## Pt2B in P63/mmc, Cd substituting for Pt, 1 in 16
MACE-MPA-0 (machine-learned potential) results
substitution energy: 0.33 eV

## ScCd3InO6 in R3m, #160, Na substituting for Cd (site 2 of 3), sublattice concentration 1/12
r2SCAN+rVV10 results
substitution energy: 1.00 eV

## M-YTaO4 in C2/c, #15, Fe substituting for Ta, sublattice concentration 1/4
HSE results
substitution energy: 8.51 eV

## Ba2Zn4In3Sn in P-4m2, #115, Li substituting for Zn (site 2 of 3), sublattice concentration 1/16
r2SCAN+SOC results
substitution energy: -0.15 eV

## HfS3 in P2_1/m, #11, Ge substituting for S (site 3 of 3), sublattice concentration 1/24
HSE06+D3(BJ) results
substitution energy: 4.87 eV

## Ta3Nb2C2N3 in P3m1, #156, Hf substituting for Ta (site 1 of 3), sublattice concentration 1/12
HSE results
substitution energy: 0.50 eV

## L12 Pd3Sn in Pm-3m, #221, Rh substituting for Pd, sublattice concentration 1/24
HSE results
remark: doubtful: it includes the strain energy of another functional's geometry
substitution energy: 0.72 eV

## H2MnPCO6 in C2/m, #12, Ge substituting for P, sublattice concentration 1/4
r2SCAN+rVV10 results
remark: doubtful: it includes the strain energy of another functional's geometry
substitution energy: 3.25 eV